r2SCAN gives Ag3GaSr (100) (space group No. 107) (4.7 Å slab) a surface energy per unit area of 0.76 J/m².
BEEF-vdW predicts that the (11-20) surface of MgHf2C (space group R3m) (9.8 Å film) (remark: doubtful: it includes the strain energy of another functional's geometry) has a surface energy per unit area of 2.00 J/m².
LDA gives the (001) surface of Zr2Sn (space group Pnma) (9.1 Å film) (remark: doubtful: it includes the strain energy of another functional's geometry) a surface energy per unit area of 2.01 J/m².
PBEsol gives alpha-HgNa (001) (10.3 Å slab) a surface energy per unit area of 0.32 J/m².
r2SCAN predicts that AuBi (10-10) (space group No. 194) (7.9 Å slab) has a surface energy per unit area of 0.39 J/m².
PBEsol gives NiPTa4 (101) (space group No. 124) (5.7 Å slab) a surface energy per unit area of 2.80 J/m².
PBEsol gives the (010) surface of LaCo2Zn5 (space group Immm) (7.2 Å film) a surface energy per unit area of 1.35 J/m².
r2SCAN predicts that the (100) surface of Fe3Pt2Ni (space group C2/m) (19.2 Å film) has a surface energy per unit area of 1.53 J/m².